Computed values

Crystal & System & Method & Remark & Cu 2p3/2 binding energy (referenced to the Fermi level, calibrated to one measured line) [eV] & ΔBE(Cu 2p3/2) vs. the substrate peak [eV] \\
\hline
clean Cu(111) surface & surface Cu atom (bonded to 9 Cu, and to Cl of the adsorbate; level with the adsorbate-free surface's top heavy atom; one of 7 alike) beside the adsorbed product of the step MoCl5 → MoCl4* + Cl*, adsorption density 1.14 nm⁻² & RPBE ΔSCF on r2SCAN+rVV10 geometries & its lab check passed, but had no case like this; the product may have lower forms & 932.62 & -0.19 \\